| Compound | Space group | Functional | Result |
|---|---|---|---|
| La8RuAg2 | C2/m | r2SCAN | electric field gradient Vzz at Ru 14.7 ×10²¹ V/m²; EFG asymmetry parameter η at the Ru site 0.77; modulus of the ruthenium nuclear quadrupole coupling e²Qq/h 163 MHz; max. NQR freq. (Ru) 44.8 MHz; electric field gradient Vzz at Ag 5.76 ×10²¹ V/m²; EFG asymmetry parameter η at the Ag site 0.28 |
| SnVS2 | R-3m | r2SCAN | electric field gradient Vzz at Sn 9.30 ×10²¹ V/m²; EFG asymmetry parameter η at the Sn site 0.10; electric field gradient Vzz at V -4.64 ×10²¹ V/m²; EFG asymmetry parameter η at the V site 0.60; modulus of the vanadium nuclear quadrupole coupling e²Qq/h 5.84 MHz; max. NQR freq. (V) 1.20 MHz |
| Y3NiRh | P21/m | r2SCAN | electric field gradient Vzz at Ni -2.34 ×10²¹ V/m²; EFG asymmetry parameter η at the Ni site 0.96; modulus of the nickel nuclear quadrupole coupling e²Qq/h 9.17 MHz; max. NQR freq. (Ni) 5.24 MHz; electric field gradient Vzz at Rh -7.57 ×10²¹ V/m²; EFG asymmetry parameter η at the Rh site 0.73 |
| CsMgMn2I8 | R-3 | r²SCAN+U+rVV10 | electric field gradient Vzz at Cs 0.78 ×10²¹ V/m²; EFG asymmetry parameter η at the Cs site 0.00; modulus of the cesium nuclear quadrupole coupling e²Qq/h 0.065 MHz; max. NQR freq. (Cs) 0.014 MHz; electric field gradient Vzz at Mg -0.05 ×10²¹ V/m²; EFG asymmetry parameter η at the Mg site 0.00 |
| C5H7Cl2N5O | Pnma | r²SCAN+rVV10 | electric field gradient Vzz at O -15.0 ×10²¹ V/m²; EFG asymmetry parameter η at the O site 0.23; modulus of the oxygen nuclear quadrupole coupling e²Qq/h 9.26 MHz; max. NQR freq. (O) 2.75 MHz |
| ZrTi2Ni2Pd2As4 | Pm | r2SCAN | electric field gradient Vzz at Zr -3.22 ×10²¹ V/m²; EFG asymmetry parameter η at the Zr site 0.11; modulus of the zirconium nuclear quadrupole coupling e²Qq/h 13.7 MHz; max. NQR freq. (Zr) 4.10 MHz |
| LaCuSeS | P21/c | r2SCAN | electric field gradient Vzz at La -9.68 ×10²¹ V/m²; EFG asymmetry parameter η at the La site 0.27; modulus of the lanthanum nuclear quadrupole coupling e²Qq/h 48.2 MHz; max. NQR freq. (La) 10.3 MHz; electric field gradient Vzz at Cu 1.90 ×10²¹ V/m²; EFG asymmetry parameter η at the Cu site 0.35 |
| Ba5Ti4TaO15 | Cmmm | r²SCAN+U | electric field gradient Vzz at Ta 13.9 ×10²¹ V/m²; EFG asymmetry parameter η at the Ta site 0.02; modulus of the tantalum nuclear quadrupole coupling e²Qq/h 1066 MHz; max. NQR freq. (Ta) 228 MHz |
| alumohydrocalcite (CaAl2(CO3)2(OH)4·4H2O) | - | r²SCAN+rVV10 | electric field gradient Vzz at Ca 1.90 ×10²¹ V/m²; EFG asymmetry parameter η at the Ca site 0.38; modulus of the calcium nuclear quadrupole coupling e²Qq/h 1.88 MHz; max. NQR freq. (Ca) 0.397 MHz |
| NbCr4Al | F-43m | r2SCAN | electric field gradient Vzz at Nb 0.00 ×10²¹ V/m²; electric field gradient Vzz at Cr -3.11 ×10²¹ V/m²; EFG asymmetry parameter η at the Cr site 0.00; modulus of the chromium nuclear quadrupole coupling e²Qq/h 11.3 MHz; max. NQR freq. (Cr) 5.63 MHz; electric field gradient Vzz at Al 0.00 ×10²¹ V/m² |
| V2AsN | P63/mmc | r2SCAN | electric field gradient Vzz at V -0.82 ×10²¹ V/m²; EFG asymmetry parameter η at the V site 0.00; modulus of the vanadium nuclear quadrupole coupling e²Qq/h 1.03 MHz; max. NQR freq. (V) 0.220 MHz; electric field gradient Vzz at As -12.6 ×10²¹ V/m²; EFG asymmetry parameter η at the As site 0.00 |
| GaV4Te4Se4 | F-43m | r2SCAN | electric field gradient Vzz at Ga 0.00 ×10²¹ V/m²; electric field gradient Vzz at V -0.38 ×10²¹ V/m²; EFG asymmetry parameter η at the V site 0.00; modulus of the vanadium nuclear quadrupole coupling e²Qq/h 0.479 MHz; max. NQR freq. (V) 0.103 MHz; electric field gradient Vzz at Te 18.1 ×10²¹ V/m² |
| lanthanum diarsenide | I41/amd | r2SCAN | electric field gradient Vzz at La -1.09 ×10²¹ V/m²; EFG asymmetry parameter η at the La site 0.28; modulus of the lanthanum nuclear quadrupole coupling e²Qq/h 5.42 MHz; max. NQR freq. (La) 1.15 MHz |
| Mg4GaSn4 | I4/mmm | r2SCAN | electric field gradient Vzz at Mg 0.30 ×10²¹ V/m²; EFG asymmetry parameter η at the Mg site 0.33; modulus of the magnesium nuclear quadrupole coupling e²Qq/h 1.46 MHz; max. NQR freq. (Mg) 0.429 MHz; electric field gradient Vzz at Ga -1.40 ×10²¹ V/m²; EFG asymmetry parameter η at the Ga site 0.00 |
| Pb2GeF8 | C2/m | r2SCAN | electric field gradient Vzz at Pb 18.2 ×10²¹ V/m²; EFG asymmetry parameter η at the Pb site 0.80; electric field gradient Vzz at Ge -5.90 ×10²¹ V/m²; EFG asymmetry parameter η at the Ge site 0.07; modulus of the germanium nuclear quadrupole coupling e²Qq/h 28.0 MHz; max. NQR freq. (Ge) 4.66 MHz |
| NaCrAsO | Pmma | r2SCAN | electric field gradient Vzz at O -1.88 ×10²¹ V/m²; EFG asymmetry parameter η at the O site 0.47; modulus of the oxygen nuclear quadrupole coupling e²Qq/h 1.16 MHz; max. NQR freq. (O) 0.335 MHz |